First-principles data

Task: estimate the DFT (r2SCAN) result for K2CdBr3Cl (space group Cm).
Answer: ΔH_f -1.7 eV per atom